Computed values

* Cu2MnSiTe4 (Pmn2_1, No. 31): r²SCAN magnetic moment 0.00 μB/atom
* yttrium cobalt arsenide YCo2As2 (I4/mmm, No. 139): PBE magnetic moment 0.30 μB/atom
* trifluorosilane (P2_1/c, No. 14): r2SCAN+D4 magnetic moment 0.00 μB/atom
* molybdenum aluminum silicide MoAlSi (Fdd2, No. 43): r²SCAN magnetic moment 0.00 μB/atom
* iron carbide Fe8C (I4/mmm, No. 139): r²SCAN magnetic moment 2.24 μB/atom
* AlOBr (Pca21): HSE06+D3 magnetic moment 0.00 μB/atom
* AgAsSe2 (Cc, No. 9): r²SCAN magnetic moment 0.00 μB/atom
* La2Fe5Ni12 (C2/m): r²SCAN magnetic moment 1.07 μB/atom
* PbBiO2I (P4/mmm): r2SCAN+rVV10 magnetic moment 0.00 μB/atom
* Cs5KO2F2 (P1): r²SCAN magnetic moment 0.00 μB/atom
* potassium platinum telluride KPt2Te3 (R-3m, No. 166): PBE magnetic moment 0.00 μB/atom
* sodium gadolinium copper fluoride NaGdCu2F8 (I422, No. 97): r²SCAN (remark: the magnetic order is undecided) magnetic moment 0.42 μB/atom
* RbTaB2O6 (Pmn2_1, No. 31): PBE magnetic moment 0.00 μB/atom
* barium lanthanum cobalt arsenide BaLaCo4As4 (P4/mmm, No. 123): r²SCAN (remark: the magnetic order is undecided) magnetic moment 0.00 μB/atom
* Zr-Co-Ga compound ZrCoGa (P-62m, No. 189): PBE magnetic moment 0.00 μB/atom
* lithium lutetium magnesium oxide Li5Lu5Mg2O12 (I-4m2, No. 119): r2SCANh magnetic moment 0.00 μB/atom
* ottemannite (tin sesquisulfide) (Pnma, No. 62): PBE magnetic moment 0.00 μB/atom
* uranium ruthenium carbide U2RuC2 (I4/mmm, No. 139): r²SCAN magnetic moment 0.00 μB/atom
* sodium lithium copper selenide Na2LiCuSe2 (Ibam, No. 72): PBE magnetic moment 0.00 μB/atom
* monoclinic LiFeBO3 (C2/c, No. 15): r2SCAN+U (remark: the magnetic order is undecided) magnetic moment 0.67 μB/atom
* zinc manganese tungsten oxide Zn2MnWO6 (R3, No. 146): r2SCAN+U magnetic moment 0.00 μB/atom
* barium gold arsenide BaAuAs (P6_3/mmc, No. 194): PBE magnetic moment 0.00 μB/atom
* calcium mercury antimonide CaHg2Sb (Cmcm, No. 63): r2SCAN+rVV10 magnetic moment 0.00 μB/atom
* lead tetrafluoride (P6_2, No. 171): r²SCAN magnetic moment 0.00 μB/atom